r²SCAN+rVV10 gives RbI$_2$Br$_4$ [Fddd] an Im ε$_{inter}$ at ħω = 3 eV of 0.74 and an Im ε$_{inter}$ at ħω = 5 eV of 1.2.

r2SCAN predicts that Ti3Ru4Ga [Pmmm] has an Im ε$_{inter}$ at ħω = 0.5 eV of 36, an Im ε$_{inter}$ at ħω = 0.75 eV of 12, an Im ε$_{inter}$ at ħω = 1 eV of 8.9, an Im ε$_{inter}$ at ħω = 1.25 eV of 8.8, an Im ε$_{inter}$ at ħω = 1.5 eV of 20 and an Im ε$_{inter}$ at ħω = 2 eV of 33.

r2SCAN gives Rh$_2$CuAl$_8$ [C2/m] an Im ε$_{inter}$ at ħω = 0.5 eV of 72, an Im ε$_{inter}$ at ħω = 0.75 eV of 49, an Im ε$_{inter}$ at ħω = 1 eV of 41, an Im ε$_{inter}$ at ħω = 1.25 eV of 28, an Im ε$_{inter}$ at ħω = 1.5 eV of 23 and an Im ε$_{inter}$ at ħω = 2 eV of 23.

r2SCAN predicts that Ni$_2$CuAl$_2$ [C2/c] has an Im ε$_{inter}$ at ħω = 3 eV of 13 and an Im ε$_{inter}$ at ħω = 5 eV of 10.

r2SCAN predicts that BaCa$_5$Zn$_4$ [P4/mmm] has an Im ε$_{inter}$ at ħω = 0.5 eV of 72, an Im ε$_{inter}$ at ħω = 0.75 eV of 30, an Im ε$_{inter}$ at ħω = 1 eV of 18, an Im ε$_{inter}$ at ħω = 1.25 eV of 13, an Im ε$_{inter}$ at ħω = 1.5 eV of 11 and an Im ε$_{inter}$ at ħω = 2 eV of 8.9.

r2SCAN predicts that La$_2$Pd$_2$Ga$_3$ [C2/m] has an Im ε$_{inter}$ at ħω = 3 eV of 10 and an Im ε$_{inter}$ at ħω = 5 eV of 8.0.

r2SCAN gives LaIr$_2$In$_5$ [Immm] an Im ε$_{inter}$ at ħω = 0.5 eV of 40, an Im ε$_{inter}$ at ħω = 0.75 eV of 41, an Im ε$_{inter}$ at ħω = 1 eV of 36, an Im ε$_{inter}$ at ħω = 1.25 eV of 30, an Im ε$_{inter}$ at ħω = 1.5 eV of 22 and an Im ε$_{inter}$ at ħω = 2 eV of 18.

r2SCAN gives AgAu$_4$Zn$_8$ [Pmm2] an Im ε$_{inter}$ at ħω = 0.5 eV of 134, an Im ε$_{inter}$ at ħω = 0.75 eV of 70, an Im ε$_{inter}$ at ħω = 1 eV of 41, an Im ε$_{inter}$ at ħω = 1.25 eV of 39, an Im ε$_{inter}$ at ħω = 1.5 eV of 26 and an Im ε$_{inter}$ at ħω = 2 eV of 19.

r2SCAN gives Y3AgGa3 [C2/m] an Im ε$_{inter}$ at ħω = 3 eV of 8.4 and an Im ε$_{inter}$ at ħω = 5 eV of 9.7.

r2SCAN predicts that SrYIn$_6$ [P4/mmm] has an Im ε$_{inter}$ at ħω = 0.5 eV of 58, an Im ε$_{inter}$ at ħω = 0.75 eV of 58, an Im ε$_{inter}$ at ħω = 1 eV of 57, an Im ε$_{inter}$ at ħω = 1.25 eV of 48, an Im ε$_{inter}$ at ħω = 1.5 eV of 38 and an Im ε$_{inter}$ at ħω = 2 eV of 19.

r2SCAN predicts that Rh$_2$MnSi [P4/mmm] has an Im ε$_{inter}$ at ħω = 3 eV of 13 and an Im ε$_{inter}$ at ħω = 5 eV of 10.

r2SCAN predicts that HfZr$_4$Ru [C2/m] has an Im ε$_{inter}$ at ħω = 0.5 eV of 94, an Im ε$_{inter}$ at ħω = 0.75 eV of 51, an Im ε$_{inter}$ at ħω = 1 eV of 36, an Im ε$_{inter}$ at ħω = 1.25 eV of 32, an Im ε$_{inter}$ at ħω = 1.5 eV of 31 and an Im ε$_{inter}$ at ħω = 2 eV of 25.

r2SCAN gives Zr$_6$PtO [P-1] an Im ε$_{inter}$ at ħω = 3 eV of 15 and an Im ε$_{inter}$ at ħω = 5 eV of 8.7.

r2SCAN predicts that ZrRh$_5$In$_2$ [I4/mmm] has an Im ε$_{inter}$ at ħω = 3 eV of 18 and an Im ε$_{inter}$ at ħω = 5 eV of 7.8.

r2SCAN gives LaIr$_3$Si$_2$ [P6/mmm] an Im ε$_{inter}$ at ħω = 3 eV of 8.9 and an Im ε$_{inter}$ at ħω = 5 eV of 7.5.

r2SCAN predicts that La$_5$MgIn$_6$ [Immm] has an Im ε$_{inter}$ at ħω = 3 eV of 13 and an Im ε$_{inter}$ at ħω = 5 eV of 5.7.